Computed values

[HSE06-D3(BJ)//r²SCAN+rVV10] low-cristobalite SiO₂(101) carrying 4.9 single silanol (≡Si–OH) sites per nm², etch step (*NH)SiF2(CH3) + HF(g) + NH3(g) → *NH2 + NH3(g) + SiF3(CH3)(g) (HF breaking the last Si-N back bond, with NH3 as the proton's relay), A_cell = 1.63 nm² (remark: not checked against measurements; a better way to the gas may need less): desorption energy of both gaseous products = 0.82 eV